Computed values

At the DFT (r2SCAN) level, Ba2FeNbO6 (I4/mmm) (remark: doubtful: it includes the strain energy of another functional's geometry) shows an energy measured from that of the P4/mmm ordering with an unlike-pair fraction of 33% of -40.16 meV atom⁻¹.